{"formula": "F6 Sn1 Sr1", "sg": "R-3", "xc": "PBEsol", "shear modulus (VRH average) [GPa]": 9.26, "VRH-averaged elastic modulus E [GPa]": 18.09, "C11 [GPa]": 17.97, "C12 [GPa]": -8.41, "C13 [GPa]": 4.87}
{"formula": "Mn2RuAl3", "sg": "P4/mmm", "xc": "r2SCAN", "remark": "doubtful", "shear modulus (VRH average) [GPa]": 88.77, "VRH-averaged elastic modulus E [GPa]": 217.6, "C11 [GPa]": 204.6, "C12 [GPa]": 106.9, "C13 [GPa]": 86.30, "C33 [GPa]": 220.4}
{"formula": "Ti2PdAl3", "sg": "R-3m", "xc": "MACE-MPA-0 (machine-learned potential)", "shear modulus (VRH average) [GPa]": 70.28, "VRH-averaged elastic modulus E [GPa]": 178.3, "C11 [GPa]": 214.9, "C12 [GPa]": 69.84, "C13 [GPa]": 91.76, "C33 [GPa]": 222.2}
{"formula": "Ge2 In1 Te3", "sg": "P-3m1", "xc": "PET-MAD-S 1.6 (machine-learned potential)", "shear modulus (VRH average) [GPa]": 27.74, "VRH-averaged elastic modulus E [GPa]": 68.80, "C11 [GPa]": 81.93, "C12 [GPa]": 20.94, "C13 [GPa]": 30.95, "C33 [GPa]": 67.64}
{"formula": "Ca2PtSn", "sg": "P4/mmm", "xc": "PET-OMAD-S (machine-learned potential)", "shear modulus (VRH average) [GPa]": 29.10, "VRH-averaged elastic modulus E [GPa]": 73.19, "C11 [GPa]": 81.25, "C12 [GPa]": 27.80, "C13 [GPa]": 37.00, "C33 [GPa]": 88.60}
{"formula": "Ge1 O8 Pb1 Si2", "sg": "Immm", "xc": "PET-OMat-S (machine-learned potential)", "shear modulus (VRH average) [GPa]": 85.55, "VRH-averaged elastic modulus E [GPa]": 224.7, "Hill-averaged Poisson ratio": 0.314, "polycrystalline longitudinal sound velocity [km/s]": 7.012, "shear sound speed (polycrystalline) [km/s]": 3.655, "θD^el [K]": 564.6}
{"formula": "O8 Sn1 Zr3", "sg": "Immm", "xc": "r2SCAN", "shear modulus (VRH average) [GPa]": 98.64, "VRH-averaged elastic modulus E [GPa]": 256.3, "highest Gamma-point phonon wavenumber of the calculated cell [cm⁻¹]": 773.3, "ΔH_mix relative to SnO2 (P42/mnm) and ZrO2 (P42/mnm) [meV atom⁻¹]": 18.98, "Hill-averaged Poisson ratio": 0.299, "polycrystalline longitudinal sound velocity [km/s]": 7.799}
{"formula": "Be3 Pb1 S1 Se2 Te1", "sg": "Cm", "xc": "MACE-MPA-0 (machine-learned potential)", "shear modulus (VRH average) [GPa]": 15.25, "VRH-averaged elastic modulus E [GPa]": 41.85, "Hill-averaged Poisson ratio": 0.372, "polycrystalline longitudinal sound velocity [km/s]": 3.806, "shear sound speed (polycrystalline) [km/s]": 1.719, "θD^el [K]": 205.4}